DFT results

[LDA] MoSeTe [P63mc], sheet, 1 layer (remark: doubtful): ionization potential = 5.7 eV
[HSE06] RbBa2TaO5 [Immm], (100) surface, 6.1 Å film: surface energy = 0.7 J/m²